DFT results

1,3-dimethylimidazol-2-ylidene adsorbed on Si(100)-(2×1), with one Cl on each dimer atom, coverage 0.85 per nm², intact
functional: rev-vdW-DF2//r2SCAN+rVV10
remark: not checked against measurements; a bond of the surface opens
E_slab+ads − E_slab − E_ads,free: -0.99 eV

atomic O adsorbed on α-quartz SiO2(0001) with 9.7 geminal silanols per nm², coverage 0.70 per nm²
functional: RPA@PBEsol//r2SCAN+rVV10
remark: not checked against measurements; at best metastable, as a reacted form is lower in r2SCAN+rVV10; a bond of the surface opens
E_slab+ads − E_slab − E_ads,free: -0.73 eV

atomic hydrogen adsorbate on unpassivated GaN(10-10), coverage 1.01 per nm²
functional: ωB97M-V//r2SCAN+rVV10
remark: not checked against measurements
E_slab+ads − E_slab − E_ads,free: -2.97 eV
adsorption energy relative to ½ H2: -0.62 eV

SiH3(NMe2) adsorbed on a free monolayer of WS2, coverage 0.72 per nm², intact
functional: ωB97M-V//r2SCAN+rVV10
remark: not checked against measurements
E_slab+ads − E_slab − E_ads,free: -0.55 eV

CF2 adsorbate on the unpassivated Ta-terminated θ-TaN(0001) surface, coverage 1.12 per nm², intact
functional: rev-vdW-DF2
remark: the same calculation in r2SCAN+rVV10 missed its lab check; the surface is metastable, as it has a lower form; at best metastable, as a reacted form is lower in r2SCAN+rVV10
E_slab+ads − E_slab − E_ads,free: -3.05 eV

atomic F adsorbed on Mo(110) precovered with 6.2 I per nm², 1.12 nm² cell
functional: r2SCAN+rVV10//rev-vdW-DF2
remark: the same calculation in rev-vdW-DF2 missed its lab check on clean surfaces
chemisorption or physisorption energy (negative if bound): -4.77 eV
change in adsorbate binding energy from the clean surface (positive = weakened, negative = strengthened): 0.37 eV

Sn(NMe2)4 adsorbed on bare Pt(111), coverage 0.94 per nm², intact
functional: r2SCAN+rVV10
remark: this method missed its lab check; partly dissociated, with a bond stretched by over 18%
E_slab+ads − E_slab − E_ads,free: -4.56 eV

SiMe3(NMe2) adsorbed on bare RuO2(110), coverage 0.85 per nm², intact
functional: rev-vdW-DF2
remark: the same calculation in r2SCAN+rVV10 missed its lab check; at best metastable, as a reacted form is lower in r2SCAN+rVV10
E_slab+ads − E_slab − E_ads,free: -1.63 eV